Calculated properties

[AM05] W2Si (P-31m): volume per atom = 17.3 Å³ per atom
[DFT (LDA)] In2Ga3As4Sb (I-4m2), (100) surface, 8.4 Å film: electron affinity = 4.09 eV
[DFT (PBEsol)] CuCo2Zr3 (#123), (110) face, 9.0 Å film: N(E) within ~0.2 eV of EF = 1.052 states/eV per atom
[DFT (PBEsol)] MoNb6TaC4 (#156), neutral missing Mo atom, 48-atom cell, from the pure elements: E_form = 4.45 eV
[rSCAN] AgPd4Sr (#216), Cd dopant on an Ag site, 25% Cd: N(E) within ~0.4 eV of EF = 0.589 states/eV per atom
[hybrid DFT (HSE06)] Zr6CoSi2 (P31m), neutral Si vacancy, 27-atom cell, from the pure elements (remark: doubtful: it includes the strain energy of another functional's geometry): E_form = 3.80 eV
[TM] Y8Ge3PS4 (#166), neutral missing S atom (site 1 of 2), 32-atom cell, from the pure elements (remark: doubtful: it includes the strain energy of another functional's geometry): E_form = 4.89 eV
[MEAM (force field)] Ni5Pd4 (#139) (remark: without LO-TO splitting): highest phonon wavenumber at q = 0 (without LO–TO splitting) = 238 1/cm
[DFT (LDA)] Au6Sr2Ba, (10-10) slab, about 7 Å thick ({11-20} on the underlying hexagonal axes), with Ag for the outermost Au: calculated E_gap = 0.00 eV
[GAM] Lu2SnCl2 (P-3m1) (remark: doubtful: it includes the strain energy of another functional's geometry): ΔHf = -0.97 eV atom⁻¹
[hybrid DFT (HSE06)] Ga2IrTi5 (#139): N(E) within ~0.4 eV of EF = 0.512 states/eV per atom
[DFT (r2SCAN)] BiY4Te3 (#139), (100) face, 15.3 Å film: surface formation energy = 0.41 J/m^2
[DFT (PBEsol)] Zn2Pt3 (#166), (10-11) face, 7.3 Å film: N(E) within ~0.2 eV of EF = 0.604 states/eV per atom
[DFT (r2SCAN)] NaRbTeBr6 (#149), neutral O interstitial, 27-atom cell, from the pure elements: E_form = 0.16 eV
[DFT (PBEsol)] Sn3InAu2 (#187), Hg dopant on an Au site (next to 1 Au, 1 In and 6 Sn), 1 in 12 (remark: doubtful): substitution energy = 0.54 eV
[hybrid DFT (HSE06)] GaCuSi2O6 (#146), neutral Ga-on-Cu antisite, 40-atom cell (remark: doubtful): calculated widest gap in the density of states around EF = 1.394 eV
[hybrid DFT (HSE06)] Al3CuCoRhHf3 (#174), neutral Cu-on-Hf antisite, 27-atom cell: N(E) within ~0.4 eV of EF = 0.349 states/eV per atom
[DFT (PBEsol)] wolframite-type VInO4, Be dopant on an In site, 1 in 4: total magnetic moment per cell = 1 μ_B, maximum spin magnetic moment on a single atom = 0.520 μ_B
[DFT (PBEsol)] Co21B6Ge2 (#225): N(E) within ~0.4 eV of EF = 1.128 states/eV per atom, electron spin polarization in an energy window around EF = -35.22 %, maximum spin magnetic moment on a single atom = 1.578 μ_B
[hybrid DFT (HSE06)] ZrMg14Ca (#187), neutral missing Mg atom (next to 1 Ca, 10 Mg and 1 Zr), 32-atom cell, from the pure elements (remark: doubtful: it includes the strain energy of another functional's geometry): E_form = 0.59 eV
[DFT (LDA)] GaInAsSb (#25): volume per atom = 27.7 Å³ per atom
[SevenNet-l3i5 (machine-learned potential)] LaIrSbO (P4/nmm) (remark: without LO-TO splitting): highest phonon wavenumber at q = 0 (without LO–TO splitting) = 370 1/cm
[hybrid DFT (HSE06)] WHfTiS6 (P312) (remark: doubtful: it includes the strain energy of another functional's geometry): ΔHf = -1.02 eV atom⁻¹
[r2SCAN+rVV10] TaPt3Se8 (P-3m1), neutral Pt vacancy (site 1 of 2), 36-atom cell: N(E) within ~0.4 eV of EF = 0.424 states/eV per atom
[MVS] Pd8AuSn2 (Immm), (001) surface, 12.0 Å film: N(E) within ~0.2 eV of EF = 0.392 states/eV per atom
[r2SCAN+D3(BJ)] CuO2 (R-3m), sheet, 2 layers: N(E) within ~0.2 eV of EF = 1.179 states/eV per atom
[DFT (r2SCAN)] ordered Sn0.25Si0.75O2 (#5), neutral missing O atom (site 3 of 4), 24-atom cell: maximum host-atom displacement Δr_max = 0.437 Å
[HISS] ZnO (#160), (11-20) face, 4.8 Å film: calculated Eg (direct) = 3.937 eV [experiment: bulk ZnO (wurtzite, P63mc): band gap 3.37 eV]
[hybrid DFT (HSE06)] InRhLa (#189), (10-10) face, 13.1 Å film: N(E) within ~0.2 eV of EF = 0.561 states/eV per atom
[SG4] Sn3Co2La9 (#164), neutral missing Sn atom (site 1 of 2), 28-atom cell: N(E) within ~0.4 eV of EF = 1.075 states/eV per atom
[r2SCAN+D3(BJ)] Zr2Hf3S6Te4 (#1), neutral missing S atom (site 4 of 6), 30-atom cell, from the pure elements: E_form = 4.17 eV
[AM05] Sn2Mo (#140): N(E) within ~0.4 eV of EF = 0.506 states/eV per atom